Calculated properties

An O atom (bonded to 1 In and 2 Ga; 3.01 Å from the defect) at interstitial H (charge -1; as a hydroxyl; nearest metals Zn at 2.6 Å, In at 2.6 Å, In at 2.7 Å, Ga at 3.0 Å and In at 3.4 Å) in amorphous phase of InGaZnO$_4$ (270 K/ps quench) was studied in r2SCAN (remark: not checked against measurements; a learned potential made the glass; metals trap two of the electrons, and in HSE06 such forms are almost never as stable as charge +1; without the cell's charged background, about 0.2 eV higher per unit of positive charge; with the core hole its sign may differ), where its initial-state chemical shift of the O 1s binding energy from its mean in the defect-free film equals 0.00 eV and its initial-state O 1s core-level binding energy shift relative to the same atom in the defect-free structure equals 0.03 eV.
Within r2SCAN, an O atom (bonded to 3 Ga; 2.98 Å from the defect) at an O vacancy (charge +2; the missing O was bonded to 3 Ga; nearest metals Ga at 1.7 Å, Ga at 2.1 Å, Ga at 2.2 Å, Ga at 2.4 Å and Ga at 3.2 Å) in a-InGaO (In:Ga = 1:5) (remark: not checked against measurements; a learned potential made the glass; without the cell's charged background, about 0.2 eV higher per unit of positive charge; with the core hole its sign may differ) is found to have an initial-state chemical shift of the O 1s binding energy from its mean in the defect-free film of 0.70 eV and an initial-state O 1s core-level binding energy shift relative to the same atom in the defect-free structure of 0.51 eV.
An O atom (bonded to 1 In, 1 Ga and 2 Zn; 3.56 Å from the defect) at interstitial H (charge +1; as a hydroxyl; nearest metals Zn at 2.5 Å, In at 2.7 Å, In at 2.7 Å, In at 2.7 Å and Zn at 2.9 Å) in a-In–Ga–Zn–O with cation ratio In:Ga:Zn = 2:1:3 was studied in r2SCAN (remark: not checked against measurements; a learned potential made the glass; includes a lasting rearrangement of the glass; without the cell's charged background, about 0.2 eV higher per unit of positive charge; with the core hole its sign may differ), where its initial-state chemical shift of the O 1s binding energy from its mean in the defect-free film equals 0.04 eV and its initial-state O 1s core-level binding energy shift relative to the same atom in the defect-free structure equals 0.13 eV.
An O atom (bonded to 3 In and 1 Zn; 3.26 Å from the defect) at an O vacancy (charge +2; the missing O was bonded to 1 In, 1 Ga and 2 Zn; nearest metals Zn at 2.0 Å, Zn at 2.3 Å, In at 2.6 Å, Ga at 2.9 Å and Ga at 3.2 Å) in a-In–Ga–Zn–O with cation ratio In:Ga:Zn = 5:1:3 was studied in r2SCAN (remark: not checked against measurements; a learned potential made the glass; includes a lasting rearrangement of the glass; without the cell's charged background, about 0.2 eV higher per unit of positive charge; with the core hole its sign may differ), where its initial-state chemical shift of the O 1s binding energy from its mean in the defect-free film equals -0.11 eV and its initial-state O 1s core-level binding energy shift relative to the same atom in the defect-free structure equals 0.10 eV.
An O atom (bonded to 1 In, 1 Ga and 1 Zn; to 1 In, 1 Ga and 2 Zn without the defect; 3.40 Å from the defect) at an O vacancy holding one H (charge -1; as H on metal; the missing O was bonded to 1 In and 2 Ga; nearest metals In at 1.6 Å, Ga at 1.7 Å, Ga at 2.0 Å, Zn at 3.4 Å and In at 3.8 Å) in a-In–Ga–Zn–O with cation ratio In:Ga:Zn = 1:2:1 was studied in r2SCAN (remark: not checked against measurements; a learned potential made the glass; metals trap two of the electrons, and in HSE06 such forms are almost never as stable as charge +1; without the cell's charged background, about 0.2 eV higher per unit of positive charge; with the core hole its sign may differ), where its initial-state chemical shift of the O 1s binding energy from its mean in the defect-free film equals -0.47 eV and its initial-state O 1s core-level binding energy shift relative to the same atom in the defect-free structure equals -0.22 eV.
An O atom (bonded to 4 Zn; 3.98 Å from the defect) at an O vacancy (charge +2; the missing O was bonded to 1 Ga and 3 Zn; nearest metals Zn at 2.3 Å, Zn at 2.4 Å, Ga at 2.7 Å, Zn at 2.7 Å and Zn at 3.2 Å) in a-GaZnO (Ga:Zn = 1:5) was studied in r2SCAN (remark: not checked against measurements; a learned potential made the glass; without the cell's charged background, about 0.2 eV higher per unit of positive charge; with the core hole its sign may differ), where its initial-state chemical shift of the O 1s binding energy from its mean in the defect-free film equals 0.42 eV and its initial-state O 1s core-level binding energy shift relative to the same atom in the defect-free structure equals 0.12 eV.
Within r2SCAN, an O atom (neighbours Ga at 1.84 Å (which has 4 O), Zn at 2.14 Å (6 O), In at 2.27 Å (5 O), In at 2.31 Å (6 O); 3.29 Å from the defect) at an O vacancy (charge +2; the missing O was bonded to 2 In, 1 Ga and 1 Zn; nearest metals Zn at 2.5 Å, In at 2.8 Å, Ga at 2.8 Å, In at 3.3 Å and In at 3.5 Å) in amorphous In-Ga-Zn oxide (In:Ga:Zn = 3:2:1) (remark: not checked against measurements; a learned potential made the glass; includes a lasting rearrangement of the glass; without the cell's charged background, about 0.2 eV higher per unit of positive charge; with the core hole its sign may differ) is found to have an initial-state chemical shift of the O 1s binding energy from its mean in the defect-free film of 0.36 eV and an initial-state O 1s core-level binding energy shift relative to the same atom in the defect-free structure of 0.48 eV.
An O atom (bonded to 2 In and 2 Zn; 2.98 Å from the defect) at an O vacancy holding two H (charge 0; as two H on metals; the missing O was bonded to 1 In and 3 Zn; nearest metals Zn at 1.8 Å, In at 2.1 Å, Zn at 2.1 Å, Zn at 2.6 Å and Zn at 3.5 Å) in amorphous In-Ga-Zn oxide (In:Ga:Zn = 1:1:2) was studied in r2SCAN (remark: not checked against measurements; a learned potential made the glass; with the core hole its sign may differ), where its initial-state chemical shift of the O 1s binding energy from its mean in the defect-free film equals 0.01 eV and its initial-state O 1s core-level binding energy shift relative to the same atom in the defect-free structure equals 0.17 eV.